Simulation summary

compound & space group & functional & result & measured \\
\hline
β-Mg$_2$P$_2$O$_7$ & - & r2SCAN+rVV10 & net spin moment 0.00 μB/atom & - \\
PbSr$_3$Se & No. 221 & r2SCAN+rVV10 & enthalpy of formation -1.12 eV atom⁻¹ & - \\
OsRbP & No. 129 & r2SCAN+rVV10 & enthalpy of formation -0.40 eV atom⁻¹ & - \\
Tc$_2$Zr & No. 227 & anisotropic Eliashberg theory in r2SCAN & anisotropic Migdal–Eliashberg critical temperature T$_c$ calculated with r²SCAN 20.8 K & Tc2Zr (C14, P63/mmc): superconducting temperature = 7.6 K \\
CoGa3 & P42/mnm & DFT-r2SCAN & net spin moment 0.00 μB/atom & - \\
Pd$_3$Mg$_2$LiSb$_3$ & No. 44 & DFT-r2SCAN & volume 20.4 Å3/atom & - \\
NaBF4 & I41/amd & r2SCAN+rVV10 & enthalpy of formation -3.20 eV atom⁻¹ & NaBF4 (Cmcm): formation enthalpy = -3.064 eV/atom (single crystal, 298 K) \\
LiCrF4 & Cmmm & harmonic phonons (r2SCAN, with PBE+U's Born charges) & min. optical phonon freq. at Γ (DFT-r2SCAN, neg. if imag.) 71 1/cm; largest vibrational wavenumber at the Brillouin-zone centre (r2SCAN, LO shift omitted) 569 1/cm; lowest cell-doubling phonon frequency (r2SCAN, negative if imaginary) 77 1/cm; largest imaginary phonon frequency (r2SCAN, given as negative, 0 if none) 0 1/cm; maximum phonon wavenumber at the r2SCAN level 702 1/cm; mode-averaged phonon frequency ω$_{avg}$ from the r2SCAN meta-GGA 331 1/cm & - \\